DFT results

formula & symmetry & case & method & Curie temperature from linear response [K] & experiment \\
\hline
Heusler Co2MnSi & Fm-3m & transition: Curie & r²SCAN linear response, Monte Carlo & 1221 & Curie temperature = 985 K (bulk) \\